- slab model of the tetragonal HfO₂ (110) surface (P42/nmc, free-standing, 12 cation layers), indices in the a, b, c = 3.6, 3.6, 5.2 Å setting, adsorbate-free: r²SCAN on r²SCAN+rVV10 geometries (remark: not checked against measurements; it may have no barrier to the lower form; only metastable) specific surface energy (mean of both faces) 1.75 J m⁻², total energy relative to the bulk m-phase (P21/c) 384.0 meV per cation, absolute value of the vacuum-level discontinuity across the film 0.01 eV
- substrate-free Hf₀.₅Zr₀.₅O₂ film 8 cation layers thick, cut parallel to the (101) plane of the non-polar Pbcn crystal, indexed with a = 4.9 Å, b = 5.7 Å, c = 5.2 Å, alternating Hf/Zr layers, no adsorbates: LDA on r²SCAN+rVV10 geometries (remark: not checked against measurements; it may have no barrier to the lower form; only metastable) specific surface energy (mean of both faces) 1.66 J m⁻², total energy relative to the bulk m-phase (P21/c) 723.3 meV per cation, absolute value of the vacuum-level discontinuity across the film 0.85 eV
- substrate-free ZrO₂ film 4 cation layers thick, cut parallel to the (110) plane of the non-polar Pbcn crystal, indices in the a, b, c = 5.0, 5.6, 5.2 Å setting, adsorbate-free: LDA on r²SCAN+rVV10 geometries (remark: not checked against measurements; the Pbcn crystal isn't quite a minimum; it may have no barrier to the lower form; only metastable) specific surface energy (mean of both faces) 1.46 J m⁻², total energy relative to the bulk m-phase (P21/c) 642.8 meV per cation, absolute value of the vacuum-level discontinuity across the film 0.00 eV
- Mo(533) surface [Im3̄m, no. 229], vicinal to (211), no surface reconstruction: RPBE on rescaled PBEsol geometries (remark: not checked against measurements) specific surface energy 2.81 J m⁻² [experiment: Mo (Im-3m): mean surface energy = 2.6 J/m²]